β-Si3N4 (P63/m), Zr on Si's site, charge -1, spin 1/2, about Cs symmetry, nucleus: N with 3 Si at 1.73 to 1.76 Å, 3.16 Å from the atom with the most spin | r2SCAN on HSE06 geometries (remark: in a test radical the isotropic part was over 25% off the all-electron value) | ¹⁴N isotropic hyperfine coupling constant: 27.4 MHz | dipolar hyperfine coupling T of ¹⁴N (A∥ = A$_{iso}$ + 2T): 1.38 MHz